We ran PET-OMAD-S+D3(BJ) (machine-learned potential) on BaMgPH in P6_3mc, No. 186 ((0001) biaxial strain, ε = -3%) and found that its volume is 20.7 Å³ per atom.
When CaS2 in Immm, No. 71 is calculated with N12, the lowest optical phonon at the zone centre (negative if imaginary) is 140.4 cm⁻¹, the mean electronic relative permittivity is 5.105 and the long-wavelength refractive index (mean over directions) is 2.260.
We ran DD-r2SCANH on CdHgZn4S2Te4 in C222, No. 21 and found that its calculated band gap is 1.59 eV.
When InGaAlN3 in P3m1, No. 156 is calculated with DFT-PBEsol, the elastic Debye temperature is 546.2 K.
We ran DFT-HSE06 on Cd3ZnTeS3 in Pmm2 and found that its calculated band gap is 1.62 eV.
When ZnAl2SnN4 in Pm, No. 6 is calculated with RPA@r2SCAN, the formation energy is -0.78 eV per atom.
We ran rVV10 on Zr2S2SeTe in P3m1, No. 156 (remark: without LO-TO splitting) and found that its highest zone-center phonon is 304 cm⁻¹.
We ran DFT-r2SCAN on HfZr2SiC4 in P3m1, No. 156 ((11-20) biaxial strain, ε = -1.5%) (remark: doubtful) and found that its mean electronic relative permittivity is 12.53 and its long-wavelength refractive index (mean over directions) is 3.539.
We ran DFT-PBEsol on Pd2AgGa2 in P-3m1, No. 164 and found that its density of states within about 0.2 eV of the Fermi level is 0.352 states/eV per atom.
We ran PET-OMat-S (machine-learned potential) on TaTi2InB in P4/mmm and found that its elastic constant C44 is 52.52 GPa, its Poisson's ratio (Hill average) is 0.283, its longitudinal speed of sound in a polycrystal is 5.431 km/s, its transverse speed of sound in a polycrystal is 2.987 km/s and its elastic Debye temperature is 389.6 K.
When Li2TlBiO4 in I-42m is calculated with GAM (remark: doubtful: it relaxed to a cell whose proportions differ from the given one's by over 8%), the formation energy is -1.12 eV per atom.
We ran DFT-PBEsol on 1T-SiTe2 in P-3m1 and found that its phonon-limited resistivity at 300 K is 64.7 μΩ cm.